Computed values

Formula	Functional	Remark	Mean nearest-neighbour distance [Å]	Average distance from the Ge site to its 4 nearest neighbors [Å]
quartz-type GeO2	DFT-PBEsol	doubtful	1.752	1.755